DFT results

An O atom (in C7H12HfNO; bonded to H and Hf, and to Hf of the surface) of the adsorbed product of the step O-Hf(C5H5)(NMe2)2* + H2O → O-Hf(C5H5)(NMe2)(OH)* + HNMe2 (earlier: HfCp(NMe2)3 binds at O-H and loses NMe2 as HNMe2) on amorphous HfO$_{2}$ with 6.7 OH groups/nm² (coverage 0.84 per nm²) was studied in r²SCAN ΔSCF on r²SCAN+rVV10 geometries (remark: its lab check passed, but had no case like this; one small patch, and a learned potential made the glass; the product may have lower forms), where its BE(O 1s) relative to E$_{vac}$ of the surface prior to adsorption (single-line experimental calibration) equals 536.36 eV, its O 1s CLS relative to the substrate component equals 2.01 eV, its O 1s initial-state shift vs. the substrate line equals 0.93 eV and its core-hole screening contribution to the O 1s BE shift relative to the substrate signal equals 1.08 eV.